r2SCAN+rVV10 gives SiH3(NMe2) adsorbed on bare bixbyite Y2O3(111) (non-dissociative adsorption, θ = 0.52 nm⁻²) a shortest adsorbate–surface N–Y distance of 2.67 Å, a shortest adsorbate–surface H–Y distance of 2.17 Å, a shortest adsorbate–surface Si–O distance of 1.72 Å, a largest Si-N bond length change upon adsorption of 0.177 Å, a largest Si-H bond length change upon adsorption of 0.116 Å and a largest C-N bond length change upon adsorption of 0.015 Å.